Simulation summary

r2SCAN run on HfPt₇ in No. 12 finished: lattice constant a = 5.614 Å, lattice constant b = 5.614 Å, lattice constant c = 8.462 Å
r2SCAN run on Sc₄IrCo₂ in No. 166 finished: lattice constant a = 4.423 Å, lattice constant c = 21.48 Å, density = 6.708 g/cm³, mean distance to the nearest neighbour = 2.680 Å, shortest distance between two atoms = 2.654 Å
r2SCAN run on C15 NbCo₂ in No. 227, substitutional titanium impurity at the cobalt site, 1 in 16 finished: lattice constant a = 6.721 Å, mean distance from the doped site to its 6 nearest neighbours = 2.374 Å, change in volume per atom = 2.234 %
r2SCAN run on Ti₃Te in No. 223 finished: lattice constant a = 5.181 Å